DFT results

Q: What does r²SCAN give for AuIn (Pm)?
A: The density of states within about 0.4 eV of the Fermi energy is 0.311 states/eV per atom.

Task: estimate the GGA-PBE result for substitutional Rb on the K site (site 2 of 2) in KO3 (No. 140) (substitution level 1/8) (remark: doubtful).
Answer: density of states within about 0.4 eV of the Fermi energy 0.664 states/eV per atom

Task: estimate the PBE+D3(BJ) result for a substitutional Nb impurity at the Ti site (NbTi) in Se4SnTi (P-3m1) (+1% (0001) epitaxial strain, dopant fraction 1/4).
Answer: density of states within about 0.4 eV of the Fermi energy 0.327 states/eV per atom

Q: What does DFT-LDA give for a neutral missing Ge atom (VGe) in Heusler GeNi2Zn (32-site supercell)?
A: The density of states within about 0.4 eV of the Fermi energy is 0.543 states/eV per atom.

Q: What does r²SCAN+SOC give for a substitutional P impurity at the Ge site (PGe) in CGeSi2 (Pmc21) (x_P = 25%)?
A: The density of states within about 0.4 eV of the Fermi energy is 0.162 states/eV per atom.

Task: estimate the GGA-PBEsol result for a nanosheet of SSe5Ta3 (remark: doubtful).
Answer: density of states within about 0.4 eV of the Fermi energy 0.635 states/eV per atom

Q: What does r²SCAN give for a neutral Al vacancy in Zr2AlN (P63/mmc) (32-atom cell)?
A: The density of states within about 0.4 eV of the Fermi energy is 0.454 states/eV per atom.

Q: What does GGA-PBE give for a (111)-oriented pyrite-type PtSb2 surface (3.7 Å thin film) (remark: doubtful: the cells may differ in a second way, such as a distortion that only some of them made, so their differences needn't come from the stated change)?
A: The density of states within about 0.4 eV of the Fermi energy is 0.349 states/eV per atom.